gaseous BCl(NH3), name: amminechloroboron; B2GP-PLYP-D3(BJ)//ωB97X-D3(BJ) (remark: not checked against measurements); vertical ionization energy: 7.10 eV; adiabatic ionisation energy: 6.43 eV
amorphous Al2O3 with 7.2 OH per nm², reaction AsH3 → AsH2* + H* (with the H going to the surface's O), 1.11 nm² cell; ωB97M-V//r2SCAN+rVV10 (remark: r2SCAN+rVV10 missed its lab check on barriers; a lower path may exist; one patch of a glass that a learned potential made; the slab has a lower form); reaction barrier from the adsorbed state: 1.48 eV; energy of the transition state with respect to the separated reactants: 1.07 eV
Si-I, Si–Sn complex (Si_i–Sn_Si), charge +1, spin 1/2, about Cs symmetry, nucleus: Si with 3 Si at 2.33 to 2.34 Å and 1 Sn at 2.53 Å, 4.7 Å from the atom with the most spin; PBEsol on HSE06 geometries (remark: this charge is never the stable one); local spin population from Voronoi analysis: 0.016 electrons
non-crystalline In-Ga oxide of metal composition In:Ga = 3:1, O atom (bonded to 1 In and 2 Ga at 1.86 to 2.11 Å), undefected host, quenched structure no. 4; LAK on r2SCAN geometries (remark: such values missed their lab check; a learned potential made the glass); C_Q(¹⁷O): 2.83 MHz
the aqueous conversion of [Sb(HPO4)(OH)2(H2O)]⁻ (seesaw, singlet, ligand bound by 1 phosphoryl O, protonated at phosphoryl O) to [Sb(HPO4)(OH)2]⁻ (trigonal pyramidal, singlet, ligand bound by 1 phosphoryl O, protonated at phosphoryl O), balanced by liquid water; ligand, in any protonation state: phosphate; r2SCAN-D4/SMD//B3LYP-D4 with no outer waters (remark: not checked against measurements); ΔG° at 25 °C: -2.2 kJ mol⁻¹
Cl/Si0.5Ge0.5(100)-(2×1) at a coverage of one Cl on each dimer atom, etch step (*Ge)SiCl3 → *GeCl + SiCl2(g) (SiCl2 leaving; once the site has reacted with 2 HCl), reactant geometry at the Si center: r(Si-Cl) = 2.03, 2.03, 2.04 Å, r(Si-Ge) = 2.43 Å, the 2.03 and 2.43 Å bonds both dissociate, in-plane cell area 1.22 nm²; RPBE//r2SCAN+rVV10 (remark: not checked against measurements; includes the strain of a crowded layer; may include the relief of strain in an etched pit; one random arrangement of the alloy); reaction energy (to the adsorbed products, before desorption): 0.71 eV
Si–C scission (cluster: Si(OH)3-CH3, model for: low-k OSG, etchant: H3PO4, solvent: water), with 3 extra water molecules treated explicitly, 1 mol L⁻¹ etchant, via a dissociative pathway; ωB97M-V/C-PCM//B3LYP-D4 (remark: this method missed its lab check); G_rel of the reactant complex (RC) at 25 °C, with the infinitely separated reactants set to zero: 8.6 kJ mol⁻¹; Gibbs energy of the first transition state relative to the separated reactants (Si-C breaks and 2 H transfers, 25 °C): 172.9 kJ/mol; ΔG(intermediate) vs. separated reactants (bond broken, site left vacant, 25 °C): 133.8 kJ mol⁻¹; Gibbs free energy of TS2 (Si–O bond formation and 4 H transfers) relative to the separated reactants at 25 °C: 145.8 kJ mol⁻¹; free energy of the product complex with respect to the isolated reactants at 25 °C: -76.8 kJ mol⁻¹
gas-phase ion-pair formation e⁻ + MoCpMe → MoCp⁺ + CH3⁻ + e⁻; B2GP-PLYP-D3(BJ)//ωB97X-D3(BJ) (remark: not checked against measurements); thermochemical threshold E_th(0 K): 8.84 eV
zincite (ZnO), H–Cu complex (H_i–Cu_Zn), charge +1, spin 1/2, about Cs symmetry, nucleus: O with 1 Cu at 1.84 Å and 3 Zn at 1.98 to 2.02 Å, 1.84 Å from the atom with the most spin, mean of 2 alike; HSE06; ¹⁷O Fermi contact term: -14.9 MHz; ¹⁷O dipolar hyperfine coupling T (A∥ = a_iso + 2T): -13.8 MHz; ¹⁷O nuclear quadrupole coupling e²Qq/h: -1.48 MHz; quadrupole asymmetry parameter: 0.85; local spin population from Voronoi analysis: 0.076 electrons; spin-up minus spin-down s occupation in the atom's PAW sphere: 0.002 electrons
gaseous CH3CHO, 10 Pa in 100 Pa of N2; unimolecular rate theory on ωB97M-V//PBE0-D3(BJ) (remark: this method missed its lab check on main-group rates; faster routes may be missing); log₁₀ k_uni,tot (s⁻¹), upper bound for one-step decomposition at T = 100 °C: -32.8; log₁₀ k_uni,tot (s⁻¹), upper bound for one-step decomposition at T = 200 °C: -22.6; log₁₀ k_uni,tot (s⁻¹), upper bound for one-step decomposition at T = 300 °C: -16.1; log₁₀ k_uni,tot (s⁻¹), upper bound for one-step decomposition at T = 400 °C: -11.5
amorphous mixed oxide of indium, gallium and zinc in the atomic proportions 1:1:2, In atom (bonded to 6 O; 2.58 Å from the defect) at interstitial H (charge +1; as a hydroxyl; nearest metals Zn at 2.2 Å, Zn at 2.5 Å, In at 2.6 Å, In at 2.8 Å and In at 2.8 Å); LAK on r2SCAN geometries (remark: such values missed their lab check, which had only other elements; a learned potential made the glass; the sign means little, as η is near 1); C_Q (e²qQ/h) of ¹¹⁵In: -133 MHz
regular Al–O bond near the interface between amorphous InGaZn4O7 and amorphous Al2O3 on top of it, 0.9 Å into the amorphous Al2O3 from interface 1, total charge 0, reaction: Al-O + H2 → Al-H + H-O; HSE06 (remark: one path at one site in one model; not checked against measurements); energy of the transition state with respect to the neutral site plus free H2: 2.03 eV; final-state energy, E_FS, with the bare neutral site and H2 in the gas phase as the energy zero: 1.57 eV
hydroxylated (101) face of α-cristobalite (SiO2) bearing 4.9 Q³ silanols per nm², etch step (*O)2GeF2 + H2O(g) → (*O)GeF2(OH) + *OH (H2O breaking the Ge-O back bond; once the site has reacted with 1 HF; Ge in place of the reacting Si atom), cell area 1.63 nm²; transition-state theory on r2SCAN+rVV10 (remark: this method missed its lab check on barriers); log10(r/s⁻¹) for barrier crossing per vacant site from the gas at 1 Torr and 25 °C: 1.5; log10(r/s⁻¹) for barrier crossing per vacant site from the gas at 1 Torr and 250 °C: 1.3; log10(r/s⁻¹) for barrier crossing per vacant site from the gas at 1 Torr and 600 °C: 1.3; base-10 logarithm of the first-order rate constant in s⁻¹ for reaction of the adsorbed reactant at 25 °C: 3.2; base-10 logarithm of the first-order rate constant in s⁻¹ for reaction of the adsorbed reactant at 250 °C: 7.2; base-10 logarithm of the first-order rate constant in s⁻¹ for reaction of the adsorbed reactant at 600 °C: 9.4
amorphous mixed oxide of indium, gallium and zinc in the atomic proportions 4:2:3, O atom (bonded to 4 In; 3.14 Å from the defect) at an O vacancy (charge 0; the missing O was bonded to 1 In, 1 Ga and 1 Zn; nearest metals In at 1.4 Å, Zn at 1.9 Å, Zn at 2.7 Å, Ga at 3.1 Å and In at 3.4 Å); r2SCAN (remark: not checked against measurements; a learned potential made the glass; with the core hole its sign may differ); O 1s binding energy shift in the initial-state approximation, relative to the O mean in the pristine film: 0.17 eV; initial-state O 1s core-level binding energy shift relative to the same atom in the defect-free structure: -0.16 eV
splitting of chemisorbed SiF3N(CH3)2 into adsorbed SiF2N(CH3)2 and a fluorine adatom on Si-terminated CoSi2(111); rev-vdW-DF2 (remark: this method missed its lab check; the saddle is mainly another motion than the bond's breaking); activation energy from the adsorbed reactant: 0.48 eV; saddle-point energy with respect to the gaseous reactant: -0.05 eV
first transition state in the aqueous cleavage of the Si-O bond of Si(NHSiH3)2(OH)-OSiH3 (a cluster model of silicon oxynitride) by acid hydrolysis with H3O⁺, 3 further explicit waters, etchant at 1 mol/L, associative path; at this point: Si-O forms; ωB97M-V/SMD//B3LYP-D4; Wiberg index of the scissile Si–O bond to the leaving group: 0.65; IAO charge on the central Si atom: 1.83 e; charge of the departing O atom in the intrinsic atomic orbital basis: -1.01 e; Wiberg bond index (WBI) for the incipient Si–O bond: 0.21
gas-phase reaction Si(CH3)3(NHSi(CH3)3) + SiH(OSiH3)3 → SiH(CH3)3 + Si(CH3)3(NHSi(OSiH3)3), second reactant: a molecular model of a hydride; surface modeled: silica; ωB97X-D3(BJ); length of the reacting Si–N bond in the first reactant: 1.73 Å; BO_Mayer(Si–N) of the reacting bond in reactant 1: 1.08; Hirshfeld charge of the reaction-site Si atom in the first reactant: 0.42 e; reacting Si-H bond distance in reactant 2: 1.47 Å; BO_Mayer(Si–H) of the reacting bond in reactant 2: 0.97; Hirshfeld charge q(Si) at the reaction centre of the second reactant: 0.56 e
the reaction CF3C(O)CC(CF)O* → CC(O)CC(CF3)O* + F* on Al-terminated θ-CuAl2(001); harmonic transition-state theory on RPBE//rev-vdW-DF2 (remark: the surface itself rearranges); log10 k_fwd (s⁻¹) at 200 °C: 10.3; log10 k_fwd (s⁻¹) at 300 °C: 10.8; log10 k_fwd (s⁻¹) at 400 °C: 11.2; 300 °C reverse rate constant per site at unit coverages, log10(k/s⁻¹): -7.3
non-crystalline SiBCN with 8 atom % H (represented by Si28B24N54C8H10), reaction B-N + HF → B-F + H-N of one molecule with one B-N bond, representative scissile bond of 1.43 Å, attacked B center 3-fold coordinated by N, departing N 3-fold by B, angled 111° and 123° from that bond; r2SCAN+rVV10 (remark: barely checked against measurements; the glass is a bond-switching model; this glass's gap and easiest reactions may be those of defects; probably about 0.2 eV too low, to judge by coupled cluster on molecules; the attacked bond doesn't fully break); ΔE‡ (relative to the separated gas molecule and glass): 0.61 eV; barrier to reaction from the molecule's energetically most favourable state beside the bond: 1.49 eV
reaction Rh(acac)(CO)2* → Rh(CH3C(O)CHC(CH2)O)(CO)2* + H* on Rh(111) precovered with 5.7 NH per nm², 1.57 nm² cell, acac: acetylacetonate; harmonic transition-state theory on rev-vdW-DF2 (remark: this method missed its lab check on clean surfaces' barriers; the barrier may be too high, as the path starts above the reactants' lowest state; may be too fast, as any rise to the separated fragments isn't counted); log10 k_fwd (s⁻¹) at 200 °C: 5.4; log10 k_fwd (s⁻¹) at 300 °C: 6.5; log10 k_fwd (s⁻¹) at 400 °C: 7.2; log10 of the reactive sticking coefficient at 300 °C, neglecting site blocking by the layer: 0.0
InGaZnO4 in the amorphous phase, O atom (neighbours Ga at 1.85 Å (which has 3 O), In at 2.07 Å (6 O), In at 2.08 Å (5 O); 2.69 Å from the defect) at an O vacancy holding one H (charge +1; as H on metal; the missing O was bonded to 2 Ga and 1 Zn; nearest metals Ga at 1.8 Å, Zn at 2.0 Å, Ga at 2.8 Å, In at 2.9 Å and In at 3.4 Å); r2SCAN (remark: such values missed their lab check; a learned potential made the glass; includes a lasting rearrangement of the glass); C_Q(¹⁷O): 5.01 MHz; η (EFG): 0.21
gaseous Ru(OH)3⁻, singlet, anion of: trihydroxoruthenium; ωB97X-D3(BJ) (remark: a ground state's spin is unsure); q_Hirshfeld(Ru): 0.05 e; partial charge per OH ligand by Hirshfeld partitioning: -0.35 e
third transition state in the aqueous cleavage of the Ge-H bond of GeH(SiH3)F-H (a cluster model of SiGe) by OH⁻, 3 further explicit waters, etchant at 1 mol/L, associative path; at this point: H transfer; ωB97M-V/SMD//B3LYP-D4; IAO charge on the central Ge atom: 1.04 e; charge of the departing H atom in the intrinsic atomic orbital basis: -0.46 e
unsupported 6-cation-layer Hf0.5Zr0.5O2 (001) slab cleaved from the monoclinic P21/c phase, alternating planes of hafnium and zirconium, subjected to a biaxial strain of -3%, pristine surfaces; PBEsol on r2SCAN+rVV10 geometries (remark: not checked against measurements); surface energy γ (mean of both faces, relative to the equally strained crystal): 1.5 J m-2; excess energy over the strain-free bulk monoclinic polymorph (P21/c): 461.9 meV per cation; total energy of the uncleaved crystal at matching strain relative to that of undeformed monoclinic bulk (space group P21/c): 78.2 meV per cation; abs. face-to-face vacuum-level offset: 0.10 eV
clean GaAs(110), Br atom (bonded to Ga of the surface) of reacted HBr (split into Br (on Ga) and H (on As)), areal coverage of 0.74 per square nanometer; r2SCAN ΔSCF on r2SCAN+rVV10 geometries (remark: not checked against measurements; other products may be lower); ΔBE(Br 3d5/2) vs. Br bonded to H in HBr(g): -4.34 eV; ΔBE_initial(Br 3d5/2) vs. Br bonded to H in HBr(g): -1.33 eV; Br 3d5/2 core-level shift minus its initial-state part, relative to Br bonded to H in gas-phase HBr: -3.01 eV
Ni4B3 in C2/c, r2SCAN structure, axes b < a < c; LAK + Boltzmann transport with a constant mean free path (remark: the same calculation in r2SCAN missed its lab check; a component's sign depends on the scattering that is assumed); orientationally averaged weak-field ordinary Hall coefficient at 295 K: 1.08 ×10⁻¹⁰ m³/C
tetragonal (P42/nmc) Hf0.5Zr0.5O2 with V on 12.5% of the cation sites and N on 6.25% of the anion sites, stress-free, one quasi-random Hf14Zr14V4O60N4 cell; r2SCAN (remark: not checked against measurements; the tetragonal cell is distorted, and is tetragonal only on average); average high-frequency dielectric constant ε_∞: 5.26
gas-phase dissociative electron attachment e⁻ + ZnEt(OMe) → Zn(OMe) + C2H5⁻; r2SCAN-D4//ωB97X-D3(BJ) (remark: not checked against measurements); thermochemical threshold E_th(0 K): 3.14 eV
LuRu in Pm-3m, (110) top surface, current in that plane and perpendicular to [001], single crystal with fully diffuse surfaces; r2SCAN + a Boltzmann size-effect model (remark: not checked against measurements; its bulk resistivity comes from a calculation that missed its lab check); resistivity of a 5 nm wide square wire at 295 K: 22.3 uOhm cm; resistivity of a 10 nm wide square wire at 295 K: 14.7 uOhm cm; resistivity of a 20 nm wide square wire at 295 K: 10.7 uOhm cm
CoSi in P213, free-standing 2.41 nm thick (100) film, 44 atomic layers, both faces Co/Si-terminated and cut 0.87 Å above the next Co/Si layer, 300 K, current along the less conductive in-plane <100> axis; RPBE on rescaled r2SCAN geometries (remark: not checked against measurements; functionals differ widely on its moments); conductance per unit width in the ballistic limit (Fermi energy shifted by -0.2 eV): 7.85 G₀/nm; conductance per unit width in the ballistic limit (Fermi energy shifted by -0.1 eV): 5.87 G₀/nm; conductance per unit width in the ballistic limit (Fermi energy shifted by +0.1 eV): 5.44 G₀/nm; conductance per unit width in the ballistic limit (Fermi energy shifted by +0.2 eV): 5.59 G₀/nm
TiO2 glass, one H2 molecule, most stable site in a single supercell, center 2.33 Å from the nearest unperturbed host atom, shortest guest–host distance d(H–O) = 2.35 Å; r2SCAN on r2SCAN+rVV10 geometries (remark: not checked against measurements; a learned potential made the glass); E(host + dissolved gas) − E(host) − E(free gas): 0.32 eV
OSG (SiCOH) with one methyl group per three Si atoms (modeled as Si30C10O55H30), reaction Si-O + HF → Si-F + H-O of one molecule with one Si-O bond, lowest located in a site search for this bond type; rev-vdW-DF2 on r2SCAN+rVV10 geometries (remark: the same calculation in r2SCAN+rVV10 missed its lab check on reaction energies; the glass is a bond-switching model); energy of reaction from the separated gas molecule and glass, negative when energetically favored: -0.89 eV